Simulation summary

We ran r2SCAN+rVV10 on a surface Ir atom (bonded to 9 Ir, and to C of the adsorbate; 0.1 Å above the adsorbate-free surface's top heavy atom) beside intact adsorbed hexafluoroacetylacetone (enol) on bare Ir(111) (coverage 0.98 per nm²) and found that its Ir-Ir bond length (min) is 2.69 Å, its maximum Ir–Ir bond length is 2.80 Å and its length of the Ir-C bond to the adsorbed species is 2.15 Å.